* Si2SnGe (Cc), +2% uniaxial strain along [001], other dimensions held: HSE average nearest-neighbour interatomic distance 2.446 angstrom, shortest Ge–neighbor distance in the first coordination shell 2.422 angstrom, largest Ge–ligand distance in the first coordination shell 2.662 angstrom
* MgNi3S4 (P-43m), +4.5% shear strain between [001] and [110]: r²SCAN average nearest-neighbour interatomic distance 2.260 angstrom, shortest Mg–neighbor distance in the first coordination shell 2.323 angstrom, largest Mg–ligand distance in the first coordination shell 2.587 angstrom
* BaZnSi3 (I-4m2), on the lattice of BaZnAl3: r²SCAN average nearest-neighbour interatomic distance 2.759 angstrom, average Si-site bond length (first coordination sphere) 2.656 angstrom
* CdTiO3 (R3c), on the lattice of MgTiO3: r²SCAN average nearest-neighbour interatomic distance 1.900 angstrom, avg. NN distance at the Cd site (6 neighbors) 2.288 angstrom
* TiVTaS6 (P3m1), on the lattice of TiSnTaS6: rVV10 average nearest-neighbour interatomic distance 2.479 angstrom, avg. NN distance at the V site (6 neighbors) 2.444 angstrom
* CuHg2InSe4 (I-42m), on the lattice of CuHg2GaSe4: r²SCAN average nearest-neighbour interatomic distance 2.460 angstrom, avg. NN distance at the In site (4 neighbors) 2.585 angstrom
* Sr2Ge4Sb3As (Cm), on the lattice of Sr2Sn4Sb3As: GGA-PBEsol average nearest-neighbour interatomic distance 2.887 angstrom, average Ge-site bond length (first coordination sphere) 3.021 angstrom
* Rb2AgAuTe2 (P-6m2), on the lattice of K2AgAuTe2: r²SCAN average nearest-neighbour interatomic distance 3.048 angstrom, avg. NN distance at the Rb site (12 neighbors) 3.661 angstrom